HSE06 on r2SCAN geometries predicts that an O atom (bonded to 1 In, 1 Ga and 2 Zn at 1.84 to 2.23 Å) in low-density amorphous structure of InGaZnO4 at 5.53 grams per cubic centimetre (quenched, defect-free, sample ID 2) (remark: such values missed their lab check; a learned potential made the glass) has a nuclear quadrupole coupling constant C_Q of ¹⁷O of 2.05 MHz.
LAK on r2SCAN geometries predicts that an O atom (of a hydroxyl; neighbours Ga at 1.96 Å (which has 5 O), Ga at 1.98 Å (5 O); H at 0.969 Å; 0.97 Å from the defect) at interstitial H (charge -1; as a hydroxyl; nearest metals Ga at 2.3 Å, Ga at 2.4 Å, Ga at 2.4 Å, Ga at 2.9 Å and Ga at 3.0 Å) in amorphous Ga-Zn-O with Ga:Zn = 5:1 (remark: such values missed their lab check; a learned potential made the glass; metals trap two of the electrons, and in HSE06 such forms are almost never as stable as charge +1; the sign means little, as η is near 1) has a nuclear quadrupole coupling constant C_Q of ¹⁷O of -6.58 MHz and an asymmetry ηQ of the quadrupole coupling tensor of 0.96.
r²SCAN gives an O atom (bonded to 4 In; 3.03 Å from the defect) at an O vacancy holding one H (charge +1; as H on metal; the missing O was bonded to 2 In and 1 Ga; nearest metals Ga at 1.9 Å, In at 2.0 Å, In at 2.1 Å, Ga at 3.4 Å and In at 3.6 Å) in amorphous In-Ga-O with In:Ga = 2:1 (remark: such values missed their lab check; a learned potential made the glass) a nuclear quadrupole coupling constant C_Q of ¹⁷O of 2.30 MHz and an asymmetry ηQ of the quadrupole coupling tensor of 0.84.
LAK on r2SCAN geometries predicts that an O atom (bonded to 2 In and 2 Zn at 1.95 to 2.18 Å) in amorphous In-Zn-O with In:Zn = 1:1 (quenched, defect-free, sample ID 4) (remark: such values missed their lab check; a learned potential made the glass; the sign means little, as η is near 1) has a nuclear quadrupole coupling constant C_Q of ¹⁷O of -1.47 MHz.
LAK on r2SCAN geometries gives an O atom (bonded to 2 In and 1 Ga; 3.63 Å from the defect) at an O vacancy (charge 0; the missing O was bonded to 2 In and 1 Ga; nearest metals Ga at 1.5 Å, In at 1.7 Å, In at 2.7 Å, Ga at 3.1 Å and Ga at 3.2 Å) in amorphous In-Ga-O with In:Ga = 1:1 (remark: such values missed their lab check; a learned potential made the glass) a nuclear quadrupole coupling constant C_Q of ¹⁷O of 5.69 MHz.
LAK on r2SCAN geometries predicts that an O atom (bonded to 1 In, 1 Ga and 1 Zn at 1.84 to 2.06 Å) in amorphous In-Ga-Zn oxide (In:Ga:Zn = 2:2:1) (defect-free, quenched sample 6) (remark: such values missed their lab check; a learned potential made the glass) has a nuclear quadrupole coupling constant C_Q of ¹⁷O of 4.28 MHz.
r²SCAN gives an O atom (bonded to 2 In and 1 Zn at 2.00 to 2.10 Å) in non-crystalline In–Ga–Zn oxide with [In]:[Ga]:[Zn] = 2:1:2 (quenched, defect-free, sample ID 1) (remark: such values missed their lab check; a learned potential made the glass) a nuclear quadrupole coupling constant C_Q of ¹⁷O of -3.12 MHz and an asymmetry ηQ of the quadrupole coupling tensor of 0.36.
HSE06 on r2SCAN geometries predicts that an O atom (bonded to 1 Ga and 2 Zn; 2.91 Å from the defect) at interstitial H (charge +1; as a hydroxyl; nearest metals Ga at 2.5 Å, Ga at 2.5 Å, In at 2.6 Å, Ga at 2.9 Å and Ga at 3.3 Å) in non-crystalline In–Ga–Zn oxide with [In]:[Ga]:[Zn] = 1:2:1 (remark: such values missed their lab check; a learned potential made the glass) has a nuclear quadrupole coupling constant C_Q of ¹⁷O of 5.34 MHz.
HSE06 on r2SCAN geometries gives an O atom (bonded to 2 In and 1 Ga at 1.83 to 2.16 Å) in non-crystalline In–Ga–Zn oxide with [In]:[Ga]:[Zn] = 1:1:2 (quenched, defect-free, sample ID 4) (remark: such values missed their lab check; a learned potential made the glass; the sign means little, as η is near 1) a nuclear quadrupole coupling constant C_Q of ¹⁷O of -4.47 MHz.
r²SCAN gives an O atom (bonded to 3 In; 3.26 Å from the defect) at an O vacancy (charge 0; the missing O was bonded to 3 In; nearest metals In at 1.5 Å, In at 1.9 Å, In at 2.6 Å, In at 3.0 Å and In at 3.5 Å) in non-crystalline In–Ga–Zn oxide with [In]:[Ga]:[Zn] = 10:1:1 (remark: such values missed their lab check; a learned potential made the glass) a nuclear quadrupole coupling constant C_Q of ¹⁷O of 5.40 MHz and an asymmetry ηQ of the quadrupole coupling tensor of 0.47.
LAK on r2SCAN geometries gives an O atom (bonded to 2 Ga and 1 Zn; 3.00 Å from the defect) at interstitial H (charge -1; as H on metal; nearest metals In at 1.8 Å, Ga at 2.7 Å, Ga at 2.7 Å, Zn at 2.8 Å and Zn at 2.9 Å) in amorphous In-Ga-Zn oxide (In:Ga:Zn = 1:3:2) (remark: such values missed their lab check; a learned potential made the glass; usually not the lowest form at this charge) a nuclear quadrupole coupling constant C_Q of ¹⁷O of 4.28 MHz.
HSE06 on r2SCAN geometries predicts that an O atom (bonded to 4 In; 3.10 Å from the defect) at an O vacancy (charge +2; the missing O was bonded to 2 In, 1 Ga and 1 Zn; nearest metals Zn at 2.1 Å, In at 2.5 Å, In at 2.5 Å, Ga at 2.7 Å and In at 3.5 Å) in amorphous In-Ga-Zn oxide (In:Ga:Zn = 3:1:1) (remark: such values missed their lab check; a learned potential made the glass; includes a lasting rearrangement of the glass) has a nuclear quadrupole coupling constant C_Q of ¹⁷O of 5.92 MHz.